third intermediate in the aqueous cleavage of the Ge-N bond of GeF3-NHGe(OH)3 (a cluster model of the oxidised surface of a nitride of Ge) by HF, 3 further explicit waters, etchant at 1 mol/L, associative path; at this point: adduct | ωB97M-V/SMD//B3LYP-D4 | Ge-N Wiberg bond order (bond to the leaving group): 0.48 | intrinsic atomic orbital charge on the central Ge: 1.86 e | intrinsic atomic orbital charge on the leaving N: -0.89 e | Ge-O Wiberg bond order (new bond): 0.77